Ca1 Hf1 O4 Sr1 in #91 / r2SCAN meta-GGA / theoretical minimum vertical gap between the valence and conduction bands: 4.42 eV